Calculated properties

When Nb2PtAl3 intermetallic (P63/mmc) (on the lattice of Nb2NiAl3) is calculated with DFT-HSE06, the calculated energy gap is 0.00 eV.